At the LDA on r²SCAN+rVV10 geometries level, a free-standing (201) slab of antipolar orthorhombic (Pbca) HfO₂ with 12 cation layers (indexed with a = 10.0 Å, b = 5.2 Å, c = 5.0 Å, no adsorbates) (remark: not checked against measurements) shows a surface energy (mean of both faces) of 1.9 J/m², an energy relative to the bulk monoclinic (P21/c) phase of 385.1 meV per cation, an energy of the crystal that it was cut from relative to the bulk monoclinic (P21/c) phase of 28.9 meV per cation and a magnitude of the difference between its faces' vacuum levels of 0.00 eV.